Relaxed structures from a DFT study of these cases:
- an O vacancy with added 2 H near the interface of Hf0.5Zr0.5O2/SiO2 on Si(001)
- an O vacancy near the interface of Hf0.5Zr0.5O2/SiO2 on Si(001)

They can include metastable forms and reference structures, such as a clean host or a free molecule. Learned potentials proposed many of the starting structures, and made any amorphous part.

A periodic cell (H6Hf17O129Si122Zr16, charge +2), relaxed in r2SCAN:
290
Lattice="10.8885 0 0 0 10.8885 0 1.0861 -0.355 38.0228" pbc="T T T"
O 2.896 2.729 0.106
O 8.371 8.096 0.189
Si 4.063 3.869 0.285
Si 9.492 9.274 0.295
Si 1.636 1.738 0.431
Si 2.046 7.062 0.407
Si 4.156 9.382 0.417
Si 7.244 6.971 0.528
Si 7.548 1.811 0.599
Si 9.234 3.585 0.614
Si 2.889 0.058 1.613
Si 0.296 8.171 1.565
Si 8.534 0.034 1.738
Si 5.72 2.811 1.665
Si 3.083 5.474 1.736
Si 8.373 5.394 1.813
Si 5.689 8.212 1.762
Si 0.161 2.783 1.866
Si 4.334 1.389 2.982
Si 9.852 6.805 3.015
Si 1.601 9.547 3.014
Si 1.626 4.167 3.09
Si 4.411 6.811 3.144
Si 7.097 9.582 3.071
Si 9.853 1.306 3.208
Si 6.993 4.117 3.176
Si 5.704 0.05 4.398
Si 3.006 2.752 4.391
Si 2.991 8.206 4.4
Si 8.482 8.183 4.389
Si 0.339 -0.031 4.509
Si 8.425 2.722 4.455
Si 0.293 5.51 4.459
Si 5.726 5.487 4.554
Si 1.694 1.388 5.808
Si 7.066 1.378 5.8
Si 4.339 4.094 5.817
Si 9.818 4.106 5.792
Si 1.657 6.862 5.799
Si 7.145 6.852 5.827
Si 9.825 9.514 5.812
Si 4.371 9.559 5.778
Si 8.46 0.02 7.128
Si 3.008 5.493 7.149
Si 3.05 0.038 7.179
Si 0.311 2.751 7.15
Si 5.734 2.752 7.158
Si 8.491 5.471 7.184
Si 0.306 8.182 7.183
Si 5.759 8.217 7.156
Si 4.419 1.399 8.545
Si 9.822 1.379 8.495
Si 1.666 4.137 8.509
Si 7.107 4.099 8.521
Si 4.4 6.828 8.507
Si 1.68 9.546 8.523
Si 7.138 9.568 8.522
Si 9.854 6.827 8.557
Si 0.284 0.004 9.849
Si 5.816 0.054 9.886
Si 8.468 2.731 9.878
Si 3.067 2.813 9.856
Si 0.325 5.466 9.909
Si 5.766 5.476 9.878
Si 3.068 8.198 9.881
Si 8.492 8.208 9.897
Si 1.673 1.412 11.094
Si 9.808 4.107 11.23
Si 1.705 6.837 11.246
Si 7.124 6.84 11.236
Si 4.491 9.553 11.21
Si 7.157 1.379 11.315
Si 4.441 4.134 11.288
Si 9.837 9.561 11.295
Si 3.101 0.113 12.389
Si 11.186 2.686 12.48
Si 3.097 5.538 12.631
Si 8.471 5.496 12.607
Si 5.845 8.214 12.647
Si 11.238 8.193 12.613
Si 8.477 -0.009 12.731
Si 5.82 2.774 12.671
Si 1.822 9.633 13.744
Si 1.677 4.057 13.759
Si 4.433 1.331 13.904
Si 9.912 1.359 13.994
Si 9.871 6.829 13.988
Si 4.42 6.944 14.044
Si 7.154 4.159 14.069
Si 7.188 9.494 14.196
Si 2.788 2.501 15.064
Si 11.085 5.196 15.118
Si 0.715 0.199 15.167
Si 3.507 8.837 15.161
Si 5.287 10.453 15.216
Si 8.863 3.022 15.259
Si 5.99 5.808 15.347
Si 8.4 7.843 15.557
O 1.723 1.398 15.655
O 10.002 4.107 15.805
O 7.193 6.787 15.882
H 0.972 5.845 16.202
O 3.29 3.273 16.423
H 5.494 -0.008 16.633
O 8.266 2.325 16.631
O 0.483 10.22 16.561
O 5.188 5.433 16.736
O 2.821 8.783 16.683
O 9.091 8.041 17.084
Si 1.519 9.34 17.457
Si 2.784 3.346 17.936
O 0.714 8.046 17.997
Si 7.97 2.841 18.117
O 6.744 3.879 18.117
O 1.276 4.011 18.058
O 10.185 5.837 18.116
Si 5.422 4.808 18.185
Si 10.12 7.46 18.189
O 2.631 1.886 18.578
Si 10.702 4.407 18.614
O 9.411 3.422 18.716
O 3.999 4.151 18.693
O 2.005 10.207 18.744
O 7.425 1.655 19.045
O 5.851 5.901 19.323
Si 2.015 0.735 19.502
O 9.774 7.785 19.78
O 11.37 1.125 19.94
O 6.429 10.215 19.899
Si 7.365 0.617 20.258
O 11.053 4.556 20.274
O 8.937 0.176 20.457
H 1.074 4.786 20.527
O 2.913 0.671 20.835
Si 6.359 5.675 20.835
Si 10.222 0.957 21.04
O 7.795 4.964 21.088
Si 10.222 7.269 21.27
O 3.721 8.302 21.323
Hf 5.569 9.154 21.276
O 6.468 7.212 21.447
O 2.732 5.874 21.532
O 5.197 4.806 21.587
O 6.849 1.226 21.658
O 0.955 7.864 21.671
O 9.93 2.38 21.84
H 9.032 9.202 21.846
Zr 9.571 4.465 21.924
Si 2.557 7.428 22.015
O 2.951 3.307 22.188
Si 3.717 4.723 22.177
O 10.629 0.066 22.348
O 9.483 8.464 22.303
O 4.739 10.511 22.621
Hf 3.131 1.171 22.69
O 7.006 9.44 22.697
O 11.255 4.858 23.102
O 2.227 10.179 23.254
Zr 11.376 9.314 23.446
Hf 6.484 0.63 23.544
O 1.415 1.917 23.487
Zr 7.206 7.461 23.453
O 2.656 7.688 23.641
O 4.848 1.932 23.694
O 3.631 5.019 23.804
Hf 10.318 1.574 23.947
O 8.924 4.504 23.869
O 6.66 5.491 23.902
O 8.294 1.809 23.982
O 5.324 7.696 24.134
Hf 1.778 3.863 24.16
Zr 3.984 9.354 24.238
O 10.611 -0.218 24.847
O 11.183 7.771 24.772
Zr 10.209 5.892 24.858
O 8.545 7.411 24.911
Zr 7.398 3.527 24.995
O 5.891 10.098 25.023
Hf 5.043 5.871 25.099
O 3.435 0.316 25.183
O 10.927 3.054 25.26
O 1.211 5.438 25.517
O 6.525 1.572 25.579
O 5.473 3.95 25.698
Zr 4.458 2.102 25.783
O 2.64 3.008 25.833
Hf 1.907 7.268 26.139
O 3.402 8.73 26.093
O 3.594 6.093 26.492
O 6.558 6.274 26.51
O 8.508 9.72 26.565
O 9.638 5.947 26.723
Zr 6.662 10.611 26.837
O 7.858 3.698 26.893
Hf 10.366 10.454 26.948
O 1.349 0.787 27.01
Hf 8.182 7.567 26.968
O 1.067 9.103 26.996
O 9.832 1.493 27.095
Zr 2.863 10.439 27.092
Hf 0.828 2.728 27.189
O 4.648 0.753 27.408
O 6.443 8.747 27.685
Zr 6.454 4.905 28.047
O 1.707 6.799 28.121
O 9.819 7.88 28.193
O 7.207 1.104 28.256
O 4.871 3.563 28.349
O 2.202 3.682 28.345
O 10.303 3.905 28.261
Hf 8.787 2.486 28.489
Zr 3.248 5.429 28.536
O 7.943 6.142 28.714
Hf 9.885 5.82 28.931
O 5.097 6.337 28.942
O 2.643 9.649 29.029
O 10.455 10.327 28.985
Zr 11.573 8.499 29.135
Zr 5.536 1.831 29.29
O 11.674 1.867 29.468
O 7.234 3.468 29.485
Hf 5.688 8.284 29.527
O 5.335 10.429 29.744
O 3.637 1.462 29.924
Hf 2.257 2.92 30.295
O 11.007 6.895 30.255
O 9.144 1.856 30.367
O 2.8 5.045 30.405
O 7.298 8.162 30.506
Zr 10.791 0.484 30.742
Hf 3.543 10.335 30.652
O 9.498 4.654 30.824
O 4.328 8.442 30.999
O 11.645 9.35 31.028
O 5.764 2.497 31.308
Zr 7.847 3.232 31.549
O 1.9 0.841 31.694
O 0.982 3.655 31.757
O 3.439 3.346 32.134
Si 10.514 4.479 32.071
Si 7.644 8.39 32.074
O 7.008 4.953 32.17
O 9.106 7.828 32.323
Hf 11.097 7.836 32.316
O 9.802 0.157 32.45
O 2.338 7.183 32.361
O 7.411 9.948 32.406
Si 4.767 2.574 32.609
Zr 2.461 5.152 32.605
O 11.159 5.785 32.75
O 7.682 1.691 32.754
O 3.132 9.814 32.786
O 4.21 1.076 32.939
O 6.43 7.596 32.9
Si 8.312 0.243 33.076
Si 2.688 0.458 33.1
O 4.672 5.932 33.072
Hf 3.995 7.932 33.097
O 9.677 3.567 33.154
Si 6.323 5.937 33.232
O 5.391 3.292 33.924
O 11.151 8.723 34.058
O 1.883 0.77 34.42
O 2.38 5.207 34.543
O 7.152 5.824 34.623
O 8.159 0.047 34.682
Si 9.931 3.42 34.836
O 3.344 7.62 34.925
O 11.464 2.868 35.14
O 8.733 2.49 35.34
O 9.218 7.467 35.339
O 3.44 2.558 35.386
O 9.599 4.904 35.36
Si 5.07 2.808 35.482
Si 10.707 8.145 35.502
O 6.143 1.573 35.638
Si 1.919 1.956 35.551
Si 8.456 6.056 35.595
Si 2.386 6.458 35.588
Si 7.751 1.238 35.705
O 11.764 6.968 35.842
O 5.424 3.845 36.682
O 10.804 9.248 36.706
O 1.869 1.278 37.012
O 2.854 5.904 37.027
O 7.867 5.992 37.098
O 8.139 0.796 37.189
H 5.891 9.585 37.221
H 10.79 3.649 37.297
O 4.165 7.883 37.953

A periodic cell (H6Hf17O129Si122Zr16, charge +2), relaxed in r2SCAN:
290
Lattice="10.8885 0 0 0 10.8885 0 1.0861 -0.355 38.0228" pbc="T T T"
O 2.88 2.729 0.1
O 8.352 8.096 0.176
Si 4.057 3.859 0.282
Si 9.484 9.264 0.292
Si 1.631 1.729 0.444
Si 2.04 7.055 0.415
Si 4.138 9.381 0.413
Si 7.235 6.965 0.531
Si 7.542 1.807 0.617
Si 9.223 3.586 0.616
Si 2.882 0.059 1.623
Si 0.285 8.169 1.568
Si 8.534 0.031 1.744
Si 5.71 2.813 1.67
Si 3.083 5.473 1.738
Si 8.367 5.398 1.82
Si 5.677 8.215 1.755
Si 0.153 2.788 1.866
Si 4.319 1.401 2.99
Si 9.837 6.816 3.023
Si 1.584 9.556 3.018
Si 1.613 4.179 3.091
Si 4.399 6.824 3.146
Si 7.081 9.591 3.068
Si 9.842 1.318 3.212
Si 6.976 4.13 3.179
Si 5.692 0.065 4.401
Si 2.99 2.77 4.396
Si 2.977 8.222 4.401
Si 8.465 8.2 4.393
Si 0.326 -0.013 4.514
Si 8.411 2.739 4.456
Si 0.281 5.526 4.462
Si 5.713 5.506 4.557
Si 1.675 1.412 5.814
Si 7.047 1.403 5.801
Si 4.318 4.12 5.821
Si 9.799 4.13 5.792
Si 1.638 6.887 5.802
Si 7.126 6.877 5.832
Si 9.804 9.54 5.815
Si 4.351 9.582 5.779
Si 8.442 0.052 7.131
Si 3.032 0.067 7.182
Si 0.29 2.781 7.153
Si 5.715 2.781 7.16
Si 2.989 5.525 7.154
Si 8.473 5.499 7.187
Si 0.287 8.212 7.184
Si 5.739 8.247 7.159
Si 4.394 1.435 8.548
Si 9.797 1.419 8.5
Si 7.082 4.136 8.522
Si 1.639 4.176 8.511
Si 4.375 6.867 8.513
Si 1.655 9.583 8.525
Si 7.112 9.609 8.521
Si 9.83 6.864 8.559
Si 11.149 0.047 9.851
Si 5.793 0.097 9.892
Si 8.442 2.776 9.884
Si 3.039 2.855 9.854
Si 0.301 5.51 9.914
Si 5.741 5.516 9.88
Si 3.045 8.244 9.887
Si 8.466 8.252 9.891
Si 1.645 1.461 11.096
Si 9.777 4.161 11.236
Si 7.093 6.896 11.23
Si 4.461 9.608 11.221
Si 7.126 1.431 11.321
Si 4.407 4.179 11.286
Si 1.679 6.888 11.252
Si 9.806 9.61 11.291
Si 3.08 0.182 12.402
Si 11.156 2.737 12.479
Si 3.07 5.586 12.633
Si 8.44 5.568 12.605
Si 11.211 8.255 12.61
Si 8.447 0.042 12.729
Si 5.78 2.827 12.675
Si 5.813 8.263 12.651
Si 1.785 9.706 13.741
Si 1.64 4.114 13.756
Si 4.392 1.405 13.938
Si 9.873 1.419 13.99
Si 7.1 4.243 14.05
Si 9.841 6.904 13.987
Si 4.384 6.997 14.051
Si 7.145 9.557 14.194
Si 2.749 2.593 15.104
Si 11.044 5.258 15.106
Si 0.684 0.279 15.168
Si 8.797 3.098 15.213
Si 3.452 8.883 15.157
Si 5.238 10.503 15.227
Si 5.956 5.885 15.378
Si 8.372 7.928 15.554
O 1.693 1.471 15.678
O 9.945 4.169 15.745
O 7.178 6.859 15.87
H 0.941 5.891 16.191
O 3.225 3.409 16.447
O 11.328 10.282 16.547
H 5.458 0.023 16.647
O 8.123 2.431 16.56
O 2.738 8.784 16.664
O 5.185 5.568 16.798
O 9.046 8.156 17.08
Si 1.472 9.406 17.449
Si 2.737 3.504 17.973
O 10.133 5.934 18.039
Si 7.931 2.949 18.064
O 1.229 4.134 18.105
O 0.635 8.178 18.08
O 6.709 3.991 18.176
Si 10.05 7.541 18.197
Si 5.407 4.945 18.256
O 2.629 2.022 18.588
O 9.389 3.485 18.581
O 3.968 4.296 18.726
Si 10.642 4.532 18.656
O 2.041 10.316 18.672
O 7.442 1.742 18.999
O 5.845 6.031 19.41
Si 2.035 0.826 19.455
O 9.648 7.805 19.792
O 6.392 10.361 19.8
O 11.389 1.171 19.928
Si 7.366 0.719 20.209
O 10.825 4.712 20.268
O 8.926 0.245 20.455
O 2.974 0.715 20.769
Si 6.372 5.847 20.936
Si 10.246 0.974 21.024
O 7.8 5.108 21.144
O 3.657 8.395 21.058
Hf 5.515 9.222 21.091
Si 10.163 7.308 21.266
O 2.747 5.955 21.51
O 6.435 7.414 21.515
O 0.913 7.943 21.521
O 6.835 1.363 21.605
O 5.218 4.935 21.665
Zr 9.637 4.524 21.772
Si 2.526 7.526 21.798
O 9.956 2.357 21.893
H 9.087 9.286 21.868
O 3.002 3.385 22.217
Si 3.715 4.832 22.181
O 10.719 0.031 22.288
O 9.487 8.527 22.342
O 7.091 9.687 22.416
Hf 3.188 1.25 22.608
O 4.756 10.462 22.587
O 11.138 4.805 23.206
O 2.265 10.35 23.32
Hf 6.533 0.617 23.424
O 2.54 7.903 23.415
Zr 11.499 9.251 23.39
O 1.484 1.954 23.452
Zr 7.109 8.044 23.633
O 4.863 1.852 23.703
H 7.508 5.372 23.728
O 6.716 5.966 23.68
O 3.595 5.12 23.823
Hf 10.434 1.478 23.878
O 8.393 1.597 24.023
O 8.718 4.512 24.026
Hf 1.795 3.882 24.149
O 5.136 7.678 24.132
Zr 3.94 9.374 24.191
Zr 10.163 5.918 24.814
O 11.238 7.742 24.779
O 6.329 9.8 24.837
O 10.696 10.588 24.835
O 8.531 7.495 24.959
Hf 5.136 5.822 25.063
Zr 7.673 3.187 25.195
O 3.699 0.231 25.314
O 10.944 2.946 25.262
O 5.745 3.854 25.291
O 1.182 5.391 25.544
O 6.548 1.377 25.604
Zr 4.553 2.111 25.84
O 2.716 2.976 25.781
O 3.37 8.674 26.042
Hf 1.916 7.193 26.165
O 3.667 6.035 26.46
O 6.62 6.11 26.52
O 9.626 5.888 26.705
O 8.589 9.643 26.682
Zr 6.742 10.515 26.818
Hf 10.449 10.399 26.933
O 1.452 0.725 27
Hf 8.23 7.49 27.009
O 9.904 1.434 27.127
O 7.926 3.55 27.083
O 1.114 9.024 27.059
Zr 2.947 10.354 27.137
Hf 0.877 2.663 27.155
O 4.771 0.628 27.476
O 6.427 8.646 27.664
O 5.041 3.326 28.026
Zr 6.532 4.824 28.134
O 1.748 6.702 28.135
O 9.874 7.774 28.231
O 7.339 0.955 28.275
O 2.306 3.558 28.324
O 10.393 3.837 28.271
Zr 3.262 5.346 28.509
Hf 8.901 2.377 28.594
O 8.001 6.061 28.771
Hf 9.95 5.737 28.949
O 5.13 6.206 28.967
O 10.514 10.26 28.994
O 2.713 9.565 29.072
Zr 11.607 8.436 29.166
Zr 5.624 1.682 29.261
O 11.674 1.794 29.489
O 7.255 3.322 29.542
Hf 5.709 8.203 29.535
O 5.413 10.356 29.802
O 3.691 1.393 29.907
Hf 2.284 2.822 30.297
O 11.072 6.8 30.271
O 2.855 4.931 30.383
O 9.18 1.761 30.474
O 7.319 8.096 30.505
Hf 3.61 10.281 30.688
Zr 10.824 0.39 30.789
O 9.521 4.564 30.816
O 4.362 8.365 31.007
O 11.647 9.267 31.059
O 5.777 2.408 31.313
Zr 7.848 3.131 31.606
O 1.934 0.762 31.698
O 1.005 3.579 31.754
O 3.446 3.249 32.149
Si 10.53 4.391 32.07
Si 7.666 8.299 32.08
O 7.022 4.875 32.177
O 9.124 7.718 32.314
Hf 11.115 7.74 32.336
O 2.359 7.091 32.355
O 7.446 9.85 32.437
O 9.83 0.066 32.496
Si 4.783 2.485 32.611
Zr 2.479 5.062 32.619
O 7.68 1.585 32.794
O 11.174 5.692 32.763
O 3.145 9.73 32.793
O 4.233 0.979 32.934
O 6.442 7.509 32.893
Si 8.336 0.148 33.118
Si 2.706 0.375 33.117
O 4.684 5.846 33.082
Hf 4.011 7.845 33.102
O 9.684 3.488 33.155
Si 6.336 5.854 33.241
O 5.407 3.213 33.92
O 11.161 8.656 34.057
O 1.895 0.702 34.426
O 2.391 5.147 34.551
O 7.16 5.754 34.632
O 8.17 -0.035 34.724
Si 9.938 3.356 34.844
O 3.348 7.557 34.923
O 11.474 2.808 35.133
O 8.74 2.422 35.337
O 9.225 7.408 35.331
O 3.45 2.494 35.374
O 9.6 4.843 35.356
Si 5.079 2.749 35.486
Si 10.711 8.092 35.508
O 6.148 1.513 35.648
Si 1.928 1.898 35.554
Si 8.464 5.999 35.604
Si 2.389 6.402 35.597
Si 7.756 1.177 35.724
O 11.765 6.909 35.841
O 5.428 3.805 36.669
O 10.812 9.209 36.695
O 1.871 1.238 37.019
O 2.86 5.872 37.041
O 7.875 5.956 37.104
O 8.137 0.766 37.215
H 5.863 9.588 37.213
H 10.771 3.642 37.293
O 4.143 7.885 37.945

A periodic cell (H6Hf17O129Si122Zr16, charge +2), relaxed in r2SCAN:
290
Lattice="10.8885 0 0 0 10.8885 0 1.0861 -0.355 38.0228" pbc="T T T"
O 2.886 2.731 0.097
O 8.357 8.103 0.169
Si 4.061 3.862 0.28
Si 9.49 9.27 0.28
Si 1.632 1.735 0.433
Si 2.041 7.059 0.397
Si 4.141 9.386 0.414
Si 7.238 6.974 0.524
Si 7.543 1.812 0.607
Si 9.223 3.591 0.614
Si 2.88 0.061 1.62
Si 0.287 8.17 1.559
Si 8.532 0.033 1.734
Si 5.711 2.811 1.669
Si 3.079 5.476 1.729
Si 8.364 5.401 1.816
Si 5.679 8.216 1.755
Si 0.153 2.788 1.861
Si 4.319 1.399 2.99
Si 9.838 6.816 3.02
Si 1.584 9.554 3.015
Si 1.614 4.178 3.088
Si 4.397 6.822 3.141
Si 7.084 9.591 3.067
Si 9.841 1.316 3.207
Si 6.977 4.129 3.177
Si 5.691 0.061 4.402
Si 2.989 2.767 4.397
Si 2.976 8.217 4.4
Si 8.465 8.197 4.393
Si 0.323 -0.018 4.512
Si 8.41 2.735 4.455
Si 0.28 5.522 4.462
Si 5.709 5.502 4.555
Si 1.673 1.405 5.814
Si 7.047 1.398 5.804
Si 4.318 4.115 5.823
Si 9.798 4.123 5.795
Si 1.638 6.881 5.804
Si 7.123 6.87 5.832
Si 9.804 9.534 5.818
Si 4.351 9.576 5.781
Si 8.44 0.044 7.137
Si 3.028 0.058 7.185
Si 0.287 2.771 7.158
Si 5.713 2.775 7.164
Si 2.988 5.516 7.159
Si 8.47 5.49 7.19
Si 0.286 8.203 7.188
Si 5.737 8.238 7.164
Si 9.795 1.407 8.51
Si 7.081 4.125 8.531
Si 1.639 4.163 8.516
Si 4.374 6.856 8.522
Si 1.654 9.572 8.533
Si 7.111 9.597 8.528
Si 4.392 1.426 8.55
Si 9.828 6.853 8.563
Si 11.146 0.031 9.863
Si 5.789 0.086 9.894
Si 3.036 2.84 9.863
Si 8.439 2.762 9.896
Si 0.297 5.495 9.918
Si 5.741 5.504 9.891
Si 3.041 8.23 9.899
Si 8.465 8.238 9.901
Si 1.64 1.446 11.109
Si 9.777 4.147 11.247
Si 7.097 6.879 11.245
Si 4.46 9.599 11.225
Si 7.122 1.411 11.332
Si 4.406 4.163 11.295
Si 1.67 6.87 11.262
Si 9.803 9.591 11.308
Si 3.073 0.161 12.414
Si 11.149 2.719 12.496
Si 3.063 5.567 12.641
Si 8.447 5.55 12.626
Si 11.202 8.227 12.632
Si 8.439 0.019 12.748
Si 5.778 2.808 12.686
Si 5.817 8.259 12.654
Si 1.637 4.093 13.774
Si 1.781 9.678 13.753
Si 4.389 1.383 13.949
Si 9.864 1.396 14.009
Si 9.838 6.88 14.032
Si 4.383 6.993 14.036
Si 7.109 4.213 14.062
Si 7.149 9.528 14.224
Si 2.732 2.553 15.113
Si 11.048 5.228 15.141
Si 0.669 0.237 15.181
Si 3.454 8.867 15.173
Si 5.239 10.485 15.24
Si 8.8 3.07 15.253
Si 5.949 5.865 15.344
Si 8.364 7.89 15.618
O 1.679 1.429 15.682
O 9.95 4.14 15.785
O 7.155 6.825 15.911
H 0.951 5.849 16.229
O 3.178 3.345 16.476
O 8.152 2.407 16.616
O 11.323 10.248 16.567
H 5.451 0.01 16.66
O 5.099 5.501 16.706
O 2.749 8.779 16.685
O 9.03 8.107 17.155
Si 1.471 9.378 17.472
Si 2.691 3.434 18
Si 7.869 2.935 18.102
O 1.166 4.026 18.146
O 6.653 3.991 18.122
O 10.122 5.893 18.068
O 0.648 8.128 18.075
Si 5.327 4.914 18.173
Si 10.068 7.5 18.256
O 2.655 1.968 18.662
O 9.304 3.482 18.71
O 3.91 4.279 18.71
Si 10.607 4.495 18.709
O 2.018 10.278 18.715
O 7.293 1.752 19.02
O 5.753 6.049 19.281
Si 2.006 0.784 19.512
O 11.352 1.17 19.912
O 9.752 7.755 19.874
O 6.345 10.325 19.879
Si 7.312 0.71 20.225
O 10.825 4.732 20.314
O 8.89 0.297 20.378
Si 6.302 5.811 20.776
O 2.865 0.65 20.875
Si 10.196 0.981 20.995
O 7.711 5.025 20.952
Hf 5.513 9.199 21.21
Si 10.134 7.301 21.403
O 6.498 7.356 21.363
O 3.703 8.273 21.421
O 5.164 4.912 21.531
O 6.83 1.326 21.644
Zr 9.465 4.463 21.676
O 2.663 5.837 21.694
O 0.953 7.811 21.803
O 9.926 2.377 21.868
Si 2.553 7.406 22.135
Si 3.743 4.704 22.208
O 10.667 0.094 22.291
O 2.999 3.275 22.264
H 0.981 5.172 22.31
O 9.505 8.406 22.486
O 7.005 9.61 22.587
O 4.739 10.504 22.624
Hf 3.159 1.092 22.733
O 11.304 4.761 22.997
Zr 7.488 7.788 23.279
O 2.228 10.079 23.312
Zr 11.262 9.309 23.413
Hf 6.519 0.646 23.495
O 6.765 5.811 23.534
O 1.496 1.874 23.582
H 7.542 5.207 23.579
O 4.887 1.886 23.735
O 3.749 4.964 23.845
O 2.765 7.579 23.778
Hf 10.39 1.564 23.862
O 8.865 4.471 23.891
O 8.363 1.661 24.015
O 5.47 7.753 24.107
Hf 1.924 3.795 24.241
Zr 4.066 9.312 24.242
O 10.587 -0.21 24.826
Zr 10.206 5.884 24.84
O 11.209 7.742 24.775
O 8.561 7.402 24.932
Hf 5.217 5.919 25.016
O 5.994 10.094 25.004
O 3.528 0.327 25.198
O 10.948 3.082 25.242
Zr 7.675 3.256 25.218
O 5.777 3.911 25.332
O 1.263 5.429 25.429
O 6.626 1.511 25.69
Zr 4.603 2.126 25.823
O 2.741 2.988 25.862
Hf 2.004 7.276 25.991
O 3.508 8.729 26.121
O 3.73 6.053 26.39
O 6.667 6.125 26.481
O 8.564 9.665 26.597
O 9.656 5.861 26.688
Zr 6.707 10.533 26.848
O 1.125 9.094 26.941
Hf 10.417 10.445 26.917
O 1.373 0.78 26.971
Hf 8.23 7.523 26.965
O 9.854 1.49 27.096
O 7.945 3.622 27.098
Zr 2.913 10.442 27.055
Hf 0.842 2.703 27.188
O 4.738 0.672 27.413
O 6.476 8.644 27.66
O 5.037 3.364 28.044
O 1.804 6.795 28.023
Zr 6.521 4.865 28.118
O 9.894 7.804 28.156
O 7.31 0.999 28.312
O 2.268 3.639 28.308
O 10.371 3.867 28.296
Zr 3.25 5.424 28.446
Hf 8.865 2.406 28.59
O 7.996 6.119 28.741
Hf 9.936 5.774 28.937
O 5.126 6.259 28.926
O 2.677 9.638 29.006
O 10.502 10.29 28.96
Zr 11.637 8.465 29.081
Zr 5.608 1.741 29.264
O 11.697 1.83 29.449
O 7.251 3.383 29.545
Hf 5.703 8.238 29.512
O 5.375 10.379 29.734
O 3.683 1.439 29.895
O 11.104 6.842 30.208
Hf 2.293 2.892 30.269
O 2.873 4.995 30.341
O 9.206 1.816 30.466
O 7.308 8.136 30.492
Hf 3.568 10.306 30.633
Zr 10.841 0.425 30.752
O 9.517 4.628 30.816
O 4.339 8.404 30.974
O 11.69 9.304 30.994
O 5.789 2.438 31.311
Zr 7.862 3.18 31.6
O 1.933 0.806 31.678
O 1.013 3.638 31.72
O 3.461 3.307 32.114
Si 10.54 4.448 32.056
Si 7.675 8.344 32.059
O 7.026 4.918 32.168
O 2.368 7.15 32.337
O 9.14 7.77 32.268
Hf 11.133 7.8 32.292
O 7.453 9.895 32.417
O 9.845 0.082 32.456
Si 4.785 2.534 32.602
Zr 2.495 5.122 32.578
O 11.188 5.754 32.73
O 7.712 1.628 32.781
O 3.151 9.779 32.766
O 4.229 1.038 32.94
O 6.457 7.556 32.884
Si 8.358 0.183 33.094
Si 2.71 0.422 33.094
O 9.707 3.537 33.145
O 4.691 5.901 33.055
Hf 4.02 7.902 33.083
Si 6.341 5.901 33.229
O 5.408 3.263 33.912
O 11.163 8.687 34.03
O 1.895 0.74 34.406
O 2.406 5.183 34.514
O 7.162 5.791 34.621
O 8.201 0 34.7
Si 9.954 3.395 34.834
O 3.359 7.594 34.902
O 11.488 2.847 35.129
O 8.758 2.457 35.323
O 9.608 4.878 35.348
O 9.228 7.44 35.314
O 3.461 2.521 35.37
Si 1.938 1.926 35.543
Si 5.09 2.777 35.474
Si 10.718 8.118 35.482
O 6.166 1.543 35.616
Si 8.467 6.031 35.592
Si 2.4 6.432 35.568
Si 7.774 1.208 35.702
O 11.774 6.935 35.808
O 5.437 3.816 36.671
O 10.817 9.221 36.683
O 1.877 1.256 37.004
O 2.864 5.894 37.012
O 7.877 5.979 37.091
O 8.144 0.791 37.194
H 5.871 9.595 37.217
H 10.771 3.647 37.291
O 4.15 7.889 37.941
